* first transition state in the aqueous cleavage of the Sn-O bond of SnF3-OSi(OH)3 (a cluster model of a silicate of Sn) by HCl, 3 further explicit waters, etchant at 1 mol/L, its parts already together, a path on which the metal first binds the new group; at this point: Sn-Cl forms: B3LYP-D4/C-PCM Sn–O distance to the leaving group 1.978 Å, magnitude of the unstable-mode frequency 104 cm⁻¹, length of the forming Sn–Cl bond 2.987 Å, ∠(incoming group···central atom–leaving group) 86 deg